{"formula": "free-standing TiO2 in the rutile structure (P42/mnm, (110) slab, thickness = 6 cation layers)", "case": "2×1 lateral cell (38 Å²), no adsorbates, 2 substitutional Sm at Ti sites and 1 V_O, dopants in the subsurface cation layer", "xc": "r²SCAN on r²SCAN+rVV10 geometries", "remark": "not checked against measurements", "solution energy (taking up bixbyite Sm2O3 and giving off rutile TiO2) [eV per Sm]": 0.442, "change on doping in the vacuum-level step (face near the dopants minus far face) [eV]": 0.29}
{"formula": "free-standing ZrO2 slab (parent phase: monoclinic P21/c, orientation: (-111), cation layers: 6)", "case": "bare, defects per 44 Å²: 2 Sm on Zr and 1 V_O, dopant position: middle layers", "xc": "LDA on r²SCAN+rVV10 geometries", "remark": "not checked against measurements", "solution energy (taking up bixbyite Sm2O3 and giving off monoclinic ZrO2) [eV per Sm]": 0.609, "magnitude of the change on doping in the vacuum-level step [eV]": 0.47}